DFT results

RbMgCsF4 (space group #107) by DFT-LDA -> calculated direct gap Eg,dir 6.124 eV
Ba3ZrSn2O9 (space group #164) by DFT (PBEsol) -> CBM effective mass 0.33 m0
Ni2Co3 (space group #166) by DFT-LDA -> DOS within ~0.2 eV of EF 1.067 states/eV per atom, spin polarization ratio near the Fermi energy -68.65 %, largest local magnetic moment (spin contribution) 1.598 μ_B
Rb2MoCl4Br2 (space group #139) by r2SCAN meta-GGA (remark: without LO-TO splitting) -> highest phonon wavenumber at q = 0 (without LO–TO splitting) 325 cm⁻¹
SrCu (space group #166) by WC -> DOS within ~0.2 eV of EF 0.566 states/eV per atom, average vF 4.910 10⁵ m/s
K3Ag3P2 (space group R-3m) by HSE06 hybrid DFT -> calculated direct gap Eg,dir 1.804 eV
Hf2ZrGa3Al6 (space group Fmmm) by r2SCAN meta-GGA -> length of lattice vector a 5.503 Å, b-axis lattice constant 9.053 Å, unit cell dimension c 16.53 Å, density 6.609 g/cc, ⟨dNN⟩ 2.749 Å, shortest Al–neighbor distance in the first coordination shell 2.749 Å
ordered KTe0.5S1.5 (space group #9), at the lattice parameters of Ag2TeS3 by HISS -> calculated Eg 1.9 eV
Mg7Se3Te4 (space group #160) by r2SCAN meta-GGA -> density 3.576 g/cc, ⟨dNN⟩ 2.662 Å, length of lattice vector a 4.411 Å, unit cell dimension c 75.86 Å, Mg-site bond length averaged over the 4 nearest neighbours 2.707 Å
LiCu3SSe (space group #156) by HSE06 hybrid DFT -> CBM effective mass 0.32 m0
Ga6P2As3Sb (space group #115) by PET-OMAD-S+D3(BJ) (machine-learned potential) (remark: without LO-TO splitting) -> highest phonon wavenumber at q = 0 (without LO–TO splitting) 359 cm⁻¹
YPt6B2 (space group #191) by DFT (PBEsol) -> lowest zone-centre optic mode frequency (negative when imaginary) 75.24 cm⁻¹, phonon-induced electrical resistivity parallel to the basal plane at room temperature 9.381 μΩ·cm, phonon-limited resistivity along the c axis at room temperature 6.755 μΩ·cm, λep 0.227, electronic MFP λe (T = 300 K) 16.48 nm
cubic perovskite CsMgCl3 (space group #221) by DFT (PBEsol) -> mean long-wavelength refractive index 1.760, Δn (ne − no) 0.000
NbGaPd2 (space group #22) by r²SCAN+SOC (remark: doubtful: the cell and its end members may not have kept one structure) -> E_mix (ref. NbPd3 and NbGa3, both I4/mmm) 36.59 meV atom⁻¹
Co2AlSi2 (space group #164) by DFT (PBEsol) (remark: without LO-TO splitting) -> highest phonon wavenumber at q = 0 (without LO–TO splitting) 438 cm⁻¹
InSnSb (space group #156), ε_[0001] = -1.5%, uniaxial by OFR2 (remark: doubtful) -> average vF 8.295 10⁵ m/s